First-principles data

3C-SiC (F-43m), B on C's site, 3C polytype, charge 0, spin 1/2, about C1 symmetry, nucleus: Si with 3 C at 1.87 to 1.88 Å and 1 B at 2.02 Å, 2.02 Å from the atom with the most spin by r2SCAN on HSE06 geometries → Voronoi atomic spin population ρ 0.107 electrons
fluorinated wurtzite ZnO(10-10), with 11.9 F per nm², top Zn atom (originally bonded to 4 F and 1 O), 1.34 nm² cell by r2SCAN+rVV10 (remark: the surface is metastable, as it has a lower form) → Bader partial charge on the zinc atom 1.46 e, smallest bond length linking the zinc atom to the surface 1.92 angstrom
gaseous (CF3)2CO⁻, doublet, anion of: hexafluoroacetone by ωB97X-D3(BJ) → zero-point energy 0.967 eV
amorphous In-Ga-Zn-O (In:Ga:Zn = 3:1:2), O atom (bonded to 2 In and 2 Zn; 3.05 Å from the defect) at interstitial H (charge -1; as a hydroxyl; nearest metals Ga at 2.5 Å, In at 2.8 Å, Zn at 2.8 Å, Zn at 3.2 Å and Ga at 3.3 Å) by LAK on r2SCAN geometries (remark: such values missed their lab check; a learned potential made the glass; it may ionize in a larger cell; metals trap two of the electrons, and in HSE06 such forms are almost never as stable as charge +1) → ¹⁷O quadrupole coupling constant (C_Q) -2.02 MHz
Si(001)/SiO2/HfO2 stack, O atom (bonded to 2 Si at 1.64 to 1.68 Å and 1 Hf at 2.54 Å; 0.9 Å into the amorphous SiO2 from the SiO2/HfO2 interface nearest the channel's lower face) in a stack by HSE06 (remark: one small model of the interface) → IAO-derived net atomic charge q(O) in the ground state -0.89 e
wurtzite ZnO with Mg on 50% of the cation sites, (0001) film at +3% biaxial strain, one quasi-random Zn24Mg24O48 cell, lowest unconstrained path found for polarization reversal in 48 formula units by r2SCAN (remark: not checked against measurements; its saddle is one of uniform reversal) → activation barrier for ferroelectric switching 32.5 meV per formula unit
geminal-silanol-terminated α-quartz SiO2(0001) (9.7 OH nm⁻²), etch step (*O)2SiF2 + HCl(g) + H2O(g) → (*O)SiClF2 + *OH + H2O(g) (HCl breaking the Si-O back bond, with H2O as the proton's relay), 1.44 nm² cell by r2SCAN+rVV10 (remark: this method missed its lab check on barriers; a higher saddle may lie on the way; a lower adsorbed state, with the proton already passed, may exist; the saddle covers only a later part of the step) → activation barrier relative to the adsorbed reactants 1.60 eV
Ta ad-cluster of 6 atoms on Ir(111), lowest form found, unreacted with the surface by r2SCAN+rVV10 (remark: this method missed its lab check; a larger cell may hold a lower, longer shape; the program warned about an electronic state) → average adatom–adatom binding energy per atom of the cluster, isolated-adatom reference (positive = attractive) -0.27 eV, energy to remove one atom from the cluster as an isolated adatom -0.12 eV, E/atom above the bulk metal 0.24 eV, cohesive energy per atom of the adsorbed cluster, including its bonding to the surface, vs. free atoms (positive = bound) 8.06 eV, energy to split into supported clusters of 3 and 3 atoms 0.42 eV
gas-phase oxidative addition of N2H4 to RhCl(CO) to form Rh(NH2)2Cl(CO) by CCSD(T)//ωB97X-D3(BJ) (remark: the same calculation in ωB97M-V missed its lab check on transition metals' reaction enthalpies) → 298 K reaction enthalpy -209.1 kJ mol⁻¹
Rh (Fm-3m, No. 225), Mg solute–vacancy exchange jump into a neighboring Rh site, 2.69 Å jump with fractional vector 0, 0.5, 0.5 by PBEsol (remark: not checked against measurements) → migration barrier 0.60 eV
H-covered Si(001)-2×1, reaction Cl(g) + H* → HCl(g) (abstraction by a radical) at a surface Si atom, 2.36 nm² cell by RPBE//r2SCAN+rVV10 (remark: r2SCAN+rVV10 missed its lab check on barriers; no saddle was found; the barrier from the intact adsorbed state is unknown; the path is probably at a poor site) → ΔE‡_overall, largest rise from any state to a subsequent one, desorption step included 0.00 eV
isolated neutral H–Lu diatomic system, lowest electronic state found, head-on collision, by centre-of-mass energy by scalar-relativistic LDA (remark: not checked against measurements) → minimum interatomic separation R_min in a collision at 1 eV 1.227 angstrom, minimum interatomic separation R_min in a collision at 3 eV 1.142 angstrom, minimum interatomic separation R_min in a collision at 10 eV 0.967 angstrom, minimum interatomic separation R_min in a collision at 30 eV 0.757 angstrom, minimum interatomic separation R_min in a collision at 100 eV 0.536 angstrom, minimum interatomic separation R_min in a collision at 300 eV 0.3634 angstrom
amorphous Y2O3 on amorphous SiO2, model's only Y atom bonded to eight O in the amorphous Y2O3 in a stack by PBEsol on HSE06 geometries (remark: atoms' shifts narrowly missed their lab check; one small model of the interface) → Y 3d binding energy shift in the initial-state approximation, relative to the average binding energy in the interior of the amorphous Y2O3 0.55 eV
La2O3 (P-3m1, No. 164), A-type structure, in tension along [0001], other stresses relaxed by r2SCAN → minimum La–O distance at maximum stress among atoms that are neighbors in the unstrained crystal 2.32 angstrom, longest La-O distance at maximum stress among pairs that are neighbours in the undeformed lattice 2.88 angstrom
formation of 2 CCC* from open-chain C6* on NbSi2(10-12) with Si termination, chain-C6: a chain of bare carbon atoms by rev-vdW-DF2 (remark: this method missed its lab check; the surface itself rearranges) → activation barrier relative to the adsorbed reactant 1.67 eV
1,3-dimethylimidazol-2-ylidene adsorbed on amorphous Si3N4 with 4.3 NH2 and 4.3 NH per nm², coverage 0.86 per nm², intact by r2SCAN+rVV10 (remark: one small patch, and a learned potential made the glass; the surface is metastable, as it has a lower form) → minimum non-bonding separation of adsorbate C from surface H 2.02 angstrom